Computed values

crystal; space group; system; functional; result
LuNi; Pnma; r2SCAN structure, axes b < c < a; LAK; Fermi velocity averaged over the Fermi surface 4.78 ×10⁵ m/s
Σ67 (776)[1-10] symmetric tilt grain boundary in bcc Mo; -; -; r2SCAN meta-GGA; radius of the largest empty sphere, measured to the nearest atom center 2.16 Å